Calculated properties

MACE-MPA-0 (machine-learned potential) gives Zr3Ti3Ge2As (P-62m, hexagonal) a Hill-averaged shear modulus GH of 84.91 GPa, a Young's modulus (Voigt–Reuss–Hill average) of 213.6 GPa, a C11 of 253.3 GPa, a C12 of 95.17 GPa, a C13 of 104.7 GPa and a C33 of 211.0 GPa.

MACE-MPA-0 (machine-learned potential) predicts that Ta3Al5 (Fmm2, orthorhombic) has a Hill-averaged shear modulus GH of 50.92 GPa, a Young's modulus (Voigt–Reuss–Hill average) of 137.2 GPa, a Voigt-Reuss-Hill Poisson ratio ν_VRH of 0.347, a polycrystalline P-wave velocity of 5.056 km s⁻¹, a polycrystalline shear wave velocity of 2.447 km s⁻¹ and a θD from the mean sound velocity of 321.3 K.

EAM (force field) predicts that Zr2NiAl8 (P4/mmm, tetragonal) has a Hill-averaged shear modulus GH of 9.74 GPa, a Young's modulus (Voigt–Reuss–Hill average) of 27.68 GPa, a C11 of 66.81 GPa, a C12 of 60.24 GPa, a C13 of 52.68 GPa and a C33 of 64.09 GPa.

r2SCAN predicts that CdAlBiS (R3m, rhombohedral) has a Hill-averaged shear modulus GH of 21.43 GPa, a Young's modulus (Voigt–Reuss–Hill average) of 56.11 GPa, a C11 of 82.69 GPa, a C12 of 33.62 GPa, a C13 of 28.76 GPa and a C33 of 93.41 GPa.